Computed values

tetragonal intermetallic RuRh4Al5 (P4/mmm) by r2SCAN+rVV10 -> density of states within about 0.2 eV of the Fermi energy 0.224 states/eV per atom
orthorhombic GaAl2P2Sb (Imm2), on the lattice of GaAl2P2As by HSEsol -> computed band-gap energy 1.34 eV